First-principles data

We ran LDA on Rb$_2$CdCl$_2$Br$_2$(001) [I4/mmm] (film thickness 8.4 Å) (remark: doubtful: it includes the strain energy of another functional's geometry) and found that its specific surface energy is 0.11 J/m2.

When intermetallic ScPdAg [Cmcm] is calculated with r2SCAN, the a-axis length is 3.502 Å, the cell parameter along the b axis is 13.87 Å and the unit-cell edge length c is 4.326 Å.

We ran r2SCAN on substitutional zirconium on the nickel site in nickel disilicide [Fm$\bar{3}$m] (substitution level 1/8) and found that its substitutional energy is 2.99 eV.

We ran r2SCAN+D3(BJ) on neutral lithium in an interstitial position in potassium aurate [Cmcm] (48-atom supercell, referenced to the pure elements) (remark: doubtful: it includes the strain energy of another functional's geometry) and found that its formation enthalpy is -0.83 eV.

When the (010) surface of Rb2AgNbS4 [Fddd] (13.5 Å film) is calculated with PBEsol, the specific surface energy is 0.21 J/m2.

We ran PBEsol on the (100) surface of HfV2P [Cmcm] (8.3 Å film) and found that its workfunction is 3.65 eV.

We ran LDA on In substituting for Sn in Zn2Sn2PSb3 [C2] (1 in 8) (remark: doubtful: it includes the strain energy of another functional's geometry) and found that its substitutional energy is -0.05 eV.

We ran r2SCAN on the neutral phosphorus vacancy (site 1 of 4) in Ga$_3$Al$_3$P$_4$As$_2$ [P3m1] (cell size N$_{atoms}$ = 48) and found that its mean outward displacement of first-shell atoms from the defect site is -0.109 Å and its maximum change in position of a host atom is 0.353 Å.

We ran LDA on intermetallic Sc$_3$Zr(110) [P4/mmm] (film thickness 11.3 Å) and found that its calculated E$_{gap}$ is 0.00 eV.

We ran PET-OMat-S (machine-learned potential) on Al$_2$TeSe$_4$ [I4/m] and found that its volume per atom is 28.6 A^3/atom.

We ran r2SCAN+D3(BJ) on the (11-20) surface of SrRhF6 [R-3m] (7.2 Å film) and found that its electron affinity is 7.22 eV.

When tungsten indium oxide (WInO$_4$) [P2$_1$/c] is calculated with r2SCAN, the minimum distance between any two atoms is 1.921 Å.

When a (001)-oriented surface of calcium vanadium nitride (Ca$_3$VN$_3$) [Cmcm] (film thickness 5.0 Å) is calculated with HISS, the electron affinity is 1.66 eV.

We ran r2SCAN on intermetallic Nb$_2$MoGa$_2$(100) [P4/mbm] (film thickness 10.1 Å) and found that its specific surface energy is 2.58 J/m2.

We ran HSE06 on substitutional niobium on the aluminum site in D0c Pt$_3$Al (Nb doping level: 12.5%) and found that its density of states within about 0.4 eV of the Fermi energy is 0.408 states/eV per atom.

We ran HSE06 on CsNa$_2$H$_2$F(010) [Immm] (film thickness 11.5 Å) and found that its calculated E$_{gap}$ is 3.84 eV.